DFT results

With r²SCAN, we obtain for LaPdPtIn in P-3m1 a real part of the relative permittivity at 633 nm of -3.4 and an imaginary permittivity ε″ at 633 nm of 9.3.
With r²SCAN, we obtain for Nb12ZnIn3 in Pmmm a real part of the relative permittivity at 633 nm of -5.6 and an imaginary permittivity ε″ at 633 nm of 27.
With r2SCAN+rVV10, we obtain for Sr2AgTe3 in Cmcm a real part of the relative permittivity at 633 nm of 3.2 and an imaginary permittivity ε″ at 633 nm of 0.87.
Calculations on Y$_8$C$_3$OSe$_3$ in R-3m with r²SCAN yield a real part of the relative permittivity at 633 nm of 8.6 and an imaginary permittivity ε″ at 633 nm of 6.3.
With r²SCAN, we obtain for Mg$_4$TiPt$_5$ in P4/mmm a real part of the relative permittivity at 633 nm of -9.4 and an imaginary permittivity ε″ at 633 nm of 17.
With r²SCAN, we obtain for Cr$_2$CoNi in Pmmm a real part of the relative permittivity at 633 nm of 17 and an imaginary permittivity ε″ at 633 nm of 31.
With r²SCAN, we obtain for Ca$_2$PdP$_2$ in C2/m a real part of the relative permittivity at 633 nm of 9.3 and an imaginary permittivity ε″ at 633 nm of 8.7.
Calculations on Zr$_{10}$Ga$_6$N in P-31m with r²SCAN yield a real part of the relative permittivity at 633 nm of 3.3 and an imaginary permittivity ε″ at 633 nm of 19.
With r²SCAN, we obtain for La$_2$Ir$_3$CuSi$_4$ in P-4m2 a real part of the relative permittivity at 633 nm of -5.2 and an imaginary permittivity ε″ at 633 nm of 12.
With r²SCAN, we obtain for Rh$_2$IrAl in I4/mmm a real part of the relative permittivity at 633 nm of -1.7 and an imaginary permittivity ε″ at 633 nm of 37.
With r2SCAN+rVV10, we obtain for In$_5$P$_3$Te$_3$ in Pmm2 a real part of the relative permittivity at 633 nm of 13 and an imaginary permittivity ε″ at 633 nm of 4.0.
With r²SCAN, we obtain for Y$_4$Ni$_3$Ir in Pmm2 a real part of the relative permittivity at 633 nm of -4.3 and an imaginary permittivity ε″ at 633 nm of 23.
With r²SCAN, we obtain for HfNi$_2$Zn in P6$_3$/mmc a real part of the relative permittivity at 633 nm of -4.7 and an imaginary permittivity ε″ at 633 nm of 16.
With r²SCAN, we obtain for YVSn in P4/nmm a real part of the relative permittivity at 633 nm of 2.9 and an imaginary permittivity ε″ at 633 nm of 13.
Calculations on LaPt$_4$Sn$_{12}$ in Im-3 with r²SCAN yield a real part of the relative permittivity at 633 nm of 3.7 and an imaginary permittivity ε″ at 633 nm of 24.
With r²SCAN, we obtain for TaMo$_3$Ga$_2$C$_2$ in P3m1 a real part of the relative permittivity at 633 nm of 0.17 and an imaginary permittivity ε″ at 633 nm of 17.
With r²SCAN, we obtain for CoNi in Pmmn a real part of the relative permittivity at 633 nm of -13 and an imaginary permittivity ε″ at 633 nm of 32.
With r²SCAN, we obtain for Zr3Zn5 in Cmmm a real part of the relative permittivity at 633 nm of 3.3 and an imaginary permittivity ε″ at 633 nm of 21.
Calculations on Ca$_2$Rh$_2$Al in Immm with r²SCAN yield a real part of the relative permittivity at 633 nm of 1.1 and an imaginary permittivity ε″ at 633 nm of 12.
Calculations on Y$_2$Ir$_4$AlGe$_3$ in P-4m2 with r²SCAN yield a real part of the relative permittivity at 633 nm of 0.86 and an imaginary permittivity ε″ at 633 nm of 16.
With r²SCAN, we obtain for W$_2$RhIr$_9$ in P4/mmm a real part of the relative permittivity at 633 nm of -9.6 and an imaginary permittivity ε″ at 633 nm of 43.
Calculations on CaPdCu$_4$ in F-43m with r²SCAN yield a real part of the relative permittivity at 633 nm of -7.3 and an imaginary permittivity ε″ at 633 nm of 14.
Calculations on ordered YTe$_{0.2}$Se$_{0.8}$ in C2/m with r2SCAN+rVV10 yield a real part of the relative permittivity at 633 nm of -4.8 and an imaginary permittivity ε″ at 633 nm of 3.2.
With r²SCAN, we obtain for YIn5 in Cmmm a real part of the relative permittivity at 633 nm of -25 and an imaginary permittivity ε″ at 633 nm of 30.
Calculations on LaZnIn$_5$ in P4/mmm with r²SCAN yield a real part of the relative permittivity at 633 nm of -17 and an imaginary permittivity ε″ at 633 nm of 20.
With r²SCAN, we obtain for La$_6$CoRh$_2$Pt in R3 a real part of the relative permittivity at 633 nm of -0.40 and an imaginary permittivity ε″ at 633 nm of 18.
With r²SCAN, we obtain for YIr$_2$Si in I4$_1$/amd a real part of the relative permittivity at 633 nm of 2.7 and an imaginary permittivity ε″ at 633 nm of 23.
Calculations on Ag7SeS2F2 in Imm2 with r²SCAN yield a real part of the relative permittivity at 633 nm of 6.6 and an imaginary permittivity ε″ at 633 nm of 2.1.
Calculations on Fe$_2$NiIr in I4/mmm with r²SCAN yield a real part of the relative permittivity at 633 nm of 2.6 and an imaginary permittivity ε″ at 633 nm of 51.
Calculations on AgSbSeS in P4/mmm with r²SCAN yield a real part of the relative permittivity at 633 nm of -6.3 and an imaginary permittivity ε″ at 633 nm of 18.
With r2SCAN+U, we obtain for Pu$_2$ClF$_6$ in Immm a real part of the relative permittivity at 633 nm of 3.5 and an imaginary permittivity ε″ at 633 nm of 0.25.
With r²SCAN, we obtain for BaAgAu$_2$In in I-4m2 a real part of the relative permittivity at 633 nm of -12 and an imaginary permittivity ε″ at 633 nm of 12.